| compound | case | method | Ag off-centering distance d_off [Å] |
|---|---|---|---|
| 4H-silicon carbide | silver-on-carbon substitution, 4H, C(h) site, q = +3 | DFT-r2SCAN | 0.10 |